{"compound": "ilmenite-type CuVO3", "space_group": "R-3", "method": "r²SCAN+U", "volume per atom [Å3/atom]": 10}
{"compound": "FeNiAs4", "space_group": "P2/m", "method": "DFT (r2SCAN)", "volume per atom [Å3/atom]": 16}
{"compound": "YPtGa3", "space_group": "I4mm", "method": "DFT (r2SCAN)", "volume per atom [Å3/atom]": 19}
{"compound": "MnAl12", "space_group": "Im-3", "method": "DFT (r2SCAN)", "volume per atom [Å3/atom]": 16}